With SOGGA, we obtain for scandium iron germanide (ScFe6Ge4) (R-3m, No. 166) (120° spin structure) a DOS near E_F (about ±0.4 eV) of 1.255 states/eV per atom, a largest atomic spin magnetic moment of 1.450 μ_B and an energy difference E − E(ferromagnetic start) of 165.3 meV per Fe atom.